tellurobismuthite (Bi2Te3), temperature: 300 by HSE06+D3 => phonon thermal conductivity along c at 300 K from Boltzmann transport calculations with the HSE06 hybrid functional 1.47 W/(m·K) [measured: thermal conductivity = 1.29 W/(m K) (single crystal, along c)]
LaAl2Si2 (P-3m1), (10-11) surface by DFT (r2SCAN) => electron work function 3.37 eV